Computed values

With TM, we obtain for GaGe2Bi in I-42d a calculated band gap of 0.0 eV.